According to DFT (r2SCAN), an arsenic dopant on a tin site (As_Sn) in cubic Ba2BiO6Sn in Fm-3m, no. 225 (1-in-4 replacement) has a density of states N(E) averaged over approximately EF ± 0.4 eV of 0.070 states/eV per atom.